gaseous AlH2I, name: dihydridoiodoaluminium; binary-encounter-Bethe (BEB) theory on G0W0 levels//ωB97X-D3(BJ) (remark: not checked against measurements); total electron ionization cross section at 12 eV 0.800 Å²; total electron ionization cross section at 15 eV 2.70 Å²; total electron ionization cross section at 20 eV 5.38 Å²; total electron ionization cross section at 30 eV 8.30 Å²; total electron ionization cross section at 50 eV 9.68 Å²; total electron ionization cross section at 70 eV 9.42 Å²
gaseous WCl5(OH), name: pentachloro(hydroxo)tungsten; binary-encounter-Bethe (BEB) theory on Hartree-Fock orbitals with an ωB97M-V threshold (remark: not checked against measurements); total electron ionization cross section at 12 eV 0.221 Å²; total electron ionization cross section at 15 eV 2.00 Å²
gaseous AlH3(CO), name: carbonyltrihydridoaluminium; binary-encounter-Bethe (BEB) theory on G0W0 levels//ωB97X-D3(BJ) (remark: not checked against measurements); total electron ionization cross section at 12 eV 0.296 Å²; total electron ionization cross section at 15 eV 1.36 Å²; total electron ionization cross section at 20 eV 3.05 Å²; total electron ionization cross section at 30 eV 5.42 Å²; total electron ionization cross section at 50 eV 7.03 Å²; total electron ionization cross section at 70 eV 7.23 Å²
gaseous AlCl2(OSiH3), name: dichloro(siloxo)aluminium; binary-encounter-Bethe (BEB) theory on G0W0 levels//ωB97X-D3(BJ) (remark: not checked against measurements); total electron ionization cross section at 12 eV 0.0118 Å²; total electron ionization cross section at 15 eV 1.57 Å²; total electron ionization cross section at 20 eV 5.23 Å²; total electron ionization cross section at 30 eV 10.2 Å²; total electron ionization cross section at 50 eV 14.0 Å²; total electron ionization cross section at 70 eV 14.6 Å²
gaseous AlO2, name: aluminium dioxide; binary-encounter-Bethe (BEB) theory on Hartree-Fock orbitals with an ωB97M-V threshold (remark: not checked against measurements); total electron ionization cross section at 12 eV 0.260 Å²; total electron ionization cross section at 15 eV 0.908 Å²; total electron ionization cross section at 20 eV 2.07 Å²
gaseous SiH3(OSiMe3), name: (trimethylsiloxy)silane; binary-encounter-Bethe (BEB) theory on G0W0 levels//ωB97X-D3(BJ) (remark: not checked against measurements); total electron ionization cross section at 12 eV 0.270 Å²; total electron ionization cross section at 15 eV 1.97 Å²; total electron ionization cross section at 20 eV 6.43 Å²; total electron ionization cross section at 30 eV 12.7 Å²; total electron ionization cross section at 50 eV 17.6 Å²; total electron ionization cross section at 70 eV 18.5 Å²
gaseous SbCl5, name: antimony pentachloride; binary-encounter-Bethe (BEB) theory on G0W0 levels//ωB97X-D3(BJ) (remark: not checked against measurements); total electron ionization cross section at 12 eV 0.0641 Å²; total electron ionization cross section at 15 eV 2.48 Å²; total electron ionization cross section at 20 eV 7.63 Å²; total electron ionization cross section at 30 eV 14.4 Å²; total electron ionization cross section at 50 eV 19.7 Å²; total electron ionization cross section at 70 eV 20.4 Å²